Calculated properties

vacancy-compensated Ba-doped Pca2₁ Hf0.5Zr0.5O2, Ba on 3.12% of cation sites and vacancies on 1.56% of O sites, ε = -3% (biaxial), (001) film, Zr16Hf15BaO63 SQS supercell, uniform P reversal along the tetragonal-mediated path
functional: r2SCAN+rVV10
remark: not checked against measurements; the reversed state isn't stable
barrier toward the tetragonal phase: 63.1 meV per formula unit

vacancy-compensated Y-doped Pca2₁ HfO2, Y on 12.5% of cation sites and vacancies on 3.12% of O sites, ε = +2% (biaxial), (001) film, Hf28Y4O62 SQS supercell, uniform P reversal along the tetragonal-mediated path
functional: r2SCAN+rVV10
remark: not checked against measurements; the tetragonal structure is distorted; the reversed state isn't stable
barrier toward the tetragonal phase: 34.5 meV per formula unit